formula, space group, experiment, theory, result
holmium rhodium germanide HoRh6Ge4, P-6m2, -, r²SCAN, "ω_p 3.14 eV; Fermi-surface rms average of v_F 4.15 ×10⁵ m/s; λ × ρ_0 22.5 ×10⁻¹⁶ Ω m²; ω_p,min 2.96 eV; maximum plasma frequency 3.47 eV; ρ_0λ along the best axis 19.0 ×10⁻¹⁶ Ω m²"
intermetallic Ba2LaRh, R3m, -, r²SCAN, Re(ε) at 633 nm 0.14; imaginary permittivity ε″ at 633 nm 12
LaSn2S4, Cmcm, -, r²SCAN+rVV10, "ω_p 2.42 eV; Fermi-surface rms average of v_F 3.58 ×10⁵ m/s; λ × ρ_0 32.4 ×10⁻¹⁶ Ω m²; ω_p,min 1.78 eV; maximum plasma frequency 3.00 eV; ρ_0λ along the best axis 23.4 ×10⁻¹⁶ Ω m²"
magnesium silicide MgSi23, Pm-3n, -, HSE, calculated band gap 0.14 eV
intermetallic Cr2NiRh, Pmmn, -, r²SCAN, Ni NQCC (absolute value) 6.47 MHz; frequency of the uppermost Ni NQR line 3.46 MHz; principal EFG component V_zz at the Rh site 2.73 ×10²¹ V/m²; η_Q(Rh) 0.53
PuFrSbO6, Imma, -, r²SCAN+U, calculated smallest direct gap 1.20 eV; calculated SOC-corrected band gap 0.90 eV
calcium nickel rhodium germanide Ca2Ni2RhGe2, Pmma, -, r²SCAN, hyperbolic bandwidth 0.00 eV; mean imaginary part of the interband dielectric function from 800 to 2500 nm 39
BaMg3(P2O7)2, P21/c, -, r²SCAN, mean Bader effective charge Q_B of Ba 1.70 e; mean Bader effective charge Q_B of Mg 1.79 e; mean Bader effective charge Q_B of P 3.88 e; mean Bader effective charge Q_B of O -1.61 e
bismuth magnesium cobalt oxide BiMgCoO5, P2_1/c, -, r²SCAN+U shifted to the HSE06 gap, "refractive index extrapolated to infinite wavelength 2.16; clamped-ion dielectric permittivity ε(∞) 4.65; 589 nm refractive index 2.33; zero-frequency electronic birefringence Δn(0) 0.254; optical anisotropy Δn (589 nm) 0.326; E_onset (direct absorption, α = 1/μm) 2.58 eV"
Y5Pa2O12, C2/m, -, r²SCAN, magnetic moment per atom 0.05 μB/atom
Pd3Pt3Sn2, Pmmm, -, r²SCAN, reflectance at 450 nm 62 %; reflectance at 550 nm 64 %; reflectance at 633 nm 66 %; reflectance at 650 nm 66 %
CrO(SO4), Pnma, -, r²SCAN+U, mean Cr Bader volume 6.9 Å3; mean S Bader volume 3.4 Å3; mean O Bader volume 13.6 Å3
Sc4MgRh3, P4/mmm, -, r²SCAN, bulk elastic modulus 113 GPa
intermetallic HfRuPtZn, F-43m, -, r²SCAN, density of states at the Fermi level with spin-orbit coupling 0.08 per eV per atom; E_coh (SOC) 5.44 eV atom⁻¹
intermetallic Mg2In5Ga2, P-1, -, r²SCAN, principal EFG component V_zz at the Mg site -0.85 ×10²¹ V/m²; η_Q(Mg) 0.90; Mg NQCC (absolute value) 4.09 MHz; frequency of the uppermost Mg NQR line 1.10 MHz; principal EFG component V_zz at the Ga site -3.14 ×10²¹ V/m²; η_Q(Ga) 0.59
calcite CaCO3, R-3c, "longitudinal speed of sound 6.34 km/s (calcite, isotropic polycrystalline average), transverse speed of sound 3.27 km/s (calcite, isotropic polycrystalline average), Debye temperature 495 K (298 K, from elastic constants, sound velocities)", r²SCAN, B/G 2.47; longitudinal sound velocity v_L 6.87 km s⁻¹; v_t 3.52 km s⁻¹; mean sound velocity v_m 3.95 km s⁻¹; T_D 510 K; minimum lattice thermal conductivity κ_min 1.5 W/m-K
Y4CSe3, Cmmm, -, r²SCAN, mean Bader effective charge Q_B of Y 1.76 e; mean Bader effective charge Q_B of C -2.43 e; mean Bader effective charge Q_B of Se -1.53 e
intermetallic Ba5CaMg6, Immm, -, r²SCAN, volume-normalised absorption cross-section of a small spherical particle in water over 400–700 nm 29 μm²/μm³; volume-normalised absorption cross-section of a small spherical particle in water over 700–1350 nm 10 μm²/μm³
hafnium copper sulfide Hf4Cu2S, C2/m, -, r²SCAN, stiffness matrix element C44 72.0 GPa; stiffness matrix element C55 70.7 GPa; stiffness matrix element C66 101 GPa; stiffness matrix element C15 3.9 GPa; stiffness matrix element C25 13.2 GPa; stiffness matrix element C35 -8.2 GPa
intermetallic ZrTa3Nb4, P4/mmm, -, r²SCAN, reflectance trough wavelength 540 nm; reflectance at the dip 43 %
strontium tantalum fluoride SrTa2F11, Ibam, -, HSE, calculated band gap 0.00 eV
Ca5Mn3Cl16, Cm, -, r²SCAN+U+rVV10, E above hull 30 meV atom⁻¹; theoretical density 2.45 g cm⁻³
potassium plutonium oxide KPuO2, R-3m, -, r²SCAN, Pu spin moment magnitude (with SOC) 4.23 Bohr magnetons; total spin mag. moment incl. SO coupling 4.85 μB per formula unit
Cu9V4O18Cl2, P-1, -, r²SCAN, shear modulus of elasticity 30.4 GPa; tensile modulus 78.0 GPa; Poisson's ratio (μ) 0.28; theoretical density 4.27 g cm⁻³; inverse volume compressibility 50.9 GPa; Ranganathan–Ostoja-Starzewski anisotropy index 2.6